Computed values

When La2AgN [Cmcm] is calculated with r²SCAN, the elastic tensor component C44 is 26.3 GPa, the elastic tensor component C55 is 38.9 GPa and the elastic tensor component C66 is 25.6 GPa. We ran r2SCAN+rVV10 on triclinic C9H12O8Zn [P-1] and found that its elastic tensor component C24 is -2.2 GPa, its elastic tensor component C25 is -0.4 GPa, its elastic tensor component C26 is -3.4 GPa, its elastic tensor component C34 is -6.1 GPa, its elastic tensor component C35 is -14.9 GPa and its elastic tensor component C36 is -1.7 GPa.